First-principles data

* rock salt ZnO with Cd on 4.17% of the cation sites, stress-free, one quasi-random Zn46Cd2O48 cell: DFT (LDA) (remark: the same calculation in HSE06 missed its lab check) calculated bandgap energy (counting any defect levels) 0.87 eV
* Gd–Ti co-doped polar o-phase Hf$_{0.5}$Zr$_{0.5}$O$_2$ (Pca2_1) with Gd on 6.25% and Ti on 3.12% of cation sites, compensated by vacancies on 1.56% of O sites, 0 GPa, Zr$_{15}$Hf$_{14}$Gd$_2$TiO$_{63}$ quasirandom supercell, single configuration: DFT (LDA) (remark: not checked against measurements; 4f levels left out) calculated bandgap energy (counting any defect levels) 2.76 eV
* rock-salt phase of AlN containing 8.33 at.% Ca (cation basis) and 8.33 at.% O (anion basis), 0 GPa, Al$_{44}$Ca$_4$N$_{44}$O$_4$ quasirandom supercell, single configuration: HSE06 on r2SCAN+rVV10 geometries (remark: this method missed its lab check) calculated bandgap energy (counting any defect levels) 5.24 eV
* polar orthorhombic HfO$_2$ doped with 6.25% Sc (cation-site basis) with both compensating (1.56%) and uncompensated (1.56%) vacancies on the O sites, σ = 0, Hf$_{30}$Sc$_2$O$_{62}$ SQS (one configuration), homogeneous P reversal through Pbcm, O anions traversing the metal planes: HSE06 on r2SCAN+rVV10 geometries calculated bandgap energy (at the transition state) 2.00 eV
* wurtzite Al0.75Sc0.25N with Y on 8.33% of the cation sites, (0001) film at 0% biaxial strain, one quasi-random Al32Sc12Y4N48 cell, lowest unconstrained path found for polarization reversal in 48 formula units: HSE06 on r2SCAN+rVV10 geometries calculated bandgap energy (at the transition state) 4.28 eV
* wz-Al$_{0.75}$Sc$_{0.25}$N with Si and compensating vacancies on 6.25% and 2.08% of the cation lattice sites, respectively, (0001) film, -3% biaxial strain, one Al$_{32}$Sc$_{12}$Si$_3$N$_{48}$ SQS: DFT (r2SCAN) (remark: the same calculation in HSE06 missed its lab check) calculated bandgap energy (counting any defect levels) 3.07 eV
* polar orthorhombic phase (Pca21) of bulk Hf$_{0.5}$Zr$_{0.5}$O$_2$, ordered alloy, stress-free: HSE06 on r2SCAN+rVV10 geometries (remark: not checked against measurements) calculated bandgap energy 5.75 eV
* orthorhombic CaGeO$_3$ perovskite: DFT (LDA) (remark: this method missed its lab check) calculated bandgap energy 2.66 eV
* rutile TiO2 with 2 Al for Ti and 1 O vacancy in 16 formula units, lowest arrangement found, (001) film clamped to the lattice of RuO2, space group Fmm2: r2SCAN+rVV10 (remark: not checked against measurements; the rutile cell can't hold a distortion that may lower it) calculated bandgap energy 2.36 eV
* Zn-Si co-doped wurtzite AlN with 8.33% Zn and 8.33% Si on the cation sites, (0001) film, -1% biaxial strain, one Al$_{40}$Zn$_4$Si$_4$N$_{48}$ SQS, lowest-barrier unconstrained switching path found, 48 f.u.: HSE06 on r2SCAN+rVV10 geometries calculated bandgap energy (at the transition state) 4.47 eV
* La–Y co-doped polar o-phase ZrO$_2$ (Pca2_1) with La on 6.25% and Y on 6.25% of cation sites, compensated by vacancies on 3.12% of O sites, 0 GPa, Zr$_{28}$La$_2$Y$_2$O$_{62}$ quasirandom supercell, single configuration: r2SCAN+rVV10 (remark: not checked against measurements; the polar phase is strongly distorted) calculated bandgap energy (counting any defect levels) 4.09 eV
* monoclinic (P21/c) Hf$_{0.5}$Zr$_{0.5}$O$_2$ with Y on 3.12% and Gd on 3.12% of cation sites and compensating vacancies on 1.56% of O sites, 0 GPa, Hf$_{15}$Zr$_{15}$YGdO$_{63}$ quasirandom supercell, single configuration: DFT (r2SCAN) (remark: not checked against measurements; 4f levels left out) calculated bandgap energy (counting any defect levels) 4.22 eV